- Pt2Mo-type MoNi2 (space group Immm), (001) surface, 7.6 Å film: DFT-PBEsol average nearest-neighbour interatomic distance 2.501 Å, separation of the film's two opposite outermost atomic planes 6.207 Å, minimum interatomic distance 2.490 Å
- (1 0 0)-oriented TiTaGeSi₃ surface (space group No. 5), 8.5 Å thick film: DFT-PBE average nearest-neighbour interatomic distance 2.545 Å, separation of the film's two opposite outermost atomic planes 6.688 Å, minimum interatomic distance 2.455 Å
- (112̄0)-oriented AgBiAsI surface (space group No. 156), 4.3 Å thick film: DFT-PBE average nearest-neighbour interatomic distance 2.591 Å, separation of the film's two opposite outermost atomic planes 3.524 Å, minimum interatomic distance 2.489 Å
- (0 0 1)-oriented Fe₂Co₃ surface (space group No. 12), 4.0 Å thick film: DFT-PBEsol average nearest-neighbour interatomic distance 2.314 Å, separation of the film's two opposite outermost atomic planes 2.763 Å, minimum interatomic distance 2.292 Å
- (1 0 0)-oriented GeSc₂Te₄ surface (space group No. 119), 8.7 Å thick film: DFT-PBEsol average nearest-neighbour interatomic distance 2.789 Å, separation of the film's two opposite outermost atomic planes 6.743 Å, minimum interatomic distance 2.710 Å
- Hf₃TaS₃Se₅ (space group No. 6), two-dimensional crystal, 2-layer slab: PBE+D3(BJ) average nearest-neighbour interatomic distance 2.562 Å, geometric thickness (center to center of the outermost atoms) 9.335 Å, avg. interlayer spacing 6.025 Å
- MoN, (11-20) film, about 9 Å thick, with W for the outermost Mo: DFT-PBE average nearest-neighbour interatomic distance 2.122 Å, geometric thickness (center to center of the outermost atoms) 7.079 Å, distance from a substituent to the closest unsubstituted atom of the slab 2.069 Å
- Al3InAsSb3 (space group R3m), (11-20) surface, 13.0 Å film: DFT-PBEsol average nearest-neighbour interatomic distance 2.580 Å, separation of the film's two opposite outermost atomic planes 12.29 Å, minimum interatomic distance 2.439 Å
- Li2GaPTe (space group P4/mmm), (110) surface, 5.1 Å film: DFT-PBE average nearest-neighbour interatomic distance 2.560 Å, separation of the film's two opposite outermost atomic planes 3.033 Å, minimum interatomic distance 2.407 Å
- (0 1 0)-oriented AuCuIn₈ surface (space group No. 21), 6.0 Å thick film: DFT-PBEsol average nearest-neighbour interatomic distance 2.730 Å, separation of the film's two opposite outermost atomic planes 3.055 Å, minimum interatomic distance 2.710 Å
- ZrO2 (space group Pca21), (100) surface, 10.5 Å film: DFT (r2SCAN) average nearest-neighbour interatomic distance 2.034 Å, separation of the film's two opposite outermost atomic planes 9.854 Å, minimum interatomic distance 2.025 Å
- alpha-GeSe (space group Pnma), sheet, 2 layers: rev-vdW-DF2 average nearest-neighbour interatomic distance 2.560 Å, geometric thickness (center to center of the outermost atoms) 8.148 Å, avg. interlayer spacing 5.517 Å